Formula	Symmetry	Functional	Formation energy per atom [eV/atom]
Li4FeSi2O7	Cc	r2SCAN+U	-2.6
scandium americium tantalum oxide ScAm2TaO6	P2_1/c	r2SCAN	-3.3